First-principles data

Formula	Space group	Functional	Least direct gap by G0W0 from HSE06 [eV]	Excess of the least direct gap over the band gap by G0W0 from HSE06 [eV]	experiment
In2GeTe	I-42d, tetragonal	G0W0@HSE06	0.49	0.00	-
α-Zn2V2O7	-	G0W0@HSE06	4.98	0.12	-
La3SbN2	Pmmn, orthorhombic	G0W0@HSE06	0.32	0.00	-
scheelite-type BaMoO4	I41/a	G0W0@HSE06	6.95	0.00	optical gap 4.3 eV (scheelite, powder, solid-state synthesis at 900 C, crystallite size 154 nm, UV-Vis absorption)